Computed values

| Crystal | Symmetry | Theory | Remark | Formation energy from the elements [eV/atom] | lab value |
|---|---|---|---|---|---|
| Ti3Cr5 | Cmmm, No. 65 | PET-OMat-S (machine-learned potential) | - | 0.1 | - |
| Zr2TiS2Se4 | P3m1, No. 156 | rVV10 | - | -1.4 | - |
| Zr3NbMn4 | Pmmm, No. 47 | MACE-MPA-0 (machine-learned potential) | - | -0.1 | - |
| HfNbCPb | P-3m1, No. 164 | LDA | doubtful: it includes the strain energy of another functional's geometry | -0.5 | - |
| MgNb2S4 | Pnnm | PET-OMat-S (machine-learned potential) | - | -1.2 | - |
| TiTe | P-6m2, No. 187 | HSE06 | doubtful: it includes the strain energy of another functional's geometry | -0.7 | - |
| GeSb2Te4 | I-4m2, No. 119 | LDA | doubtful: it includes the strain energy of another functional's geometry | 0.0 | GeSb2Te4 (layered tetradymite-like, R-3m): formation enthalpy = -0.1172 eV/atom (298 K, silver-saturated, extrapolated from 455-505 K, EMF of galvanic cells) |
| Au4Li4Ge | I4/mmm, No. 139 | MACE-MPA-0 (machine-learned potential) | - | -0.4 | - |
| Cs2TlAlCl6 | P4/mmm, No. 123 | PBEsol | - | -1.5 | - |
| Mg2CdPbSeTe3 | Pm, No. 6 | r2SCAN | - | -0.8 | - |
| Pb4CdTe5 | I4/mmm, No. 139 | TM | doubtful: it includes the strain energy of another functional's geometry | -0.3 | - |
| InGaMgO4 | R3m, No. 160 | r²SCAN-L | doubtful: it includes the strain energy of another functional's geometry | -2.2 | - |
| Ga3B3As4P2 | P3m1, No. 156 | r2SCAN | - | -0.1 | - |
| InAl4N4As | I-4, No. 82 | PBEsol | - | -0.9 | - |
| Sc4O | Cmce | r²SCAN+rVV10 | doubtful: it includes the strain energy of another functional's geometry | -1.3 | - |
| Ni4Sn3Sb | Cm, No. 8 | SevenNet-0 (machine-learned potential) | - | -0.3 | - |
| BaYMn4P4 | P4/mmm, No. 123 | r2SCAN | doubtful | -0.9 | - |
| NbCu | P4/nmm, No. 129 | r2SCAN | - | 0.2 | - |
| SrCaGe4O10 | P1, No. 1 | PBEsol | - | -2.2 | - |
| Sn3Si5 | Pmm2, No. 25 | r2SCAN | - | 0.2 | - |
| Sr5LaN4 | C2/m | vdW-DF-cx | doubtful: it includes the strain energy of another functional's geometry | -1.0 | - |
| Sc3TiPd4 | I4/mmm, No. 139 | rMS-RPBEl | doubtful: it includes the strain energy of another functional's geometry | -0.8 | - |
| RbLi3Ta4O12 | Im-3, No. 204 | r2SCAN | - | -2.9 | - |
| Ta3RhFe2Al3 | P-62m, No. 189 | optB86b-vdW | doubtful: it includes the strain energy of another functional's geometry | -0.4 | - |